When the (11-20) surface of In3Al2P5 [R3m] (4.0 Å film) is calculated with PBEsol, the surface energy is 0.62 J/m2. When a (110) slab of orthorhombic SnSeS [Imma, #74] (10.6-Å-thick slab) is calculated with revPBE+D3(BJ), the electron affinity is 5.02 eV. When a neutral O vacancy (site 3 of 3) in orthorhombic GeSi$_3$O$_8$ [Cmmm, #65] (cell size N$_{atoms}$ = 24) is calculated with LDA, the calculated widest gap near the Fermi level is 2.302 eV and the calculated gap between filled and empty levels is 2.302 eV. We ran PBE+D3(BJ) on a neutral S vacancy in 2H-MoS$_2$ [P6$_3$/mmc, #194] (+0.75% biaxial strain in the (0001) plane, 24-atom supercell) and found that its calculated gap between filled and empty levels is 0.162 eV.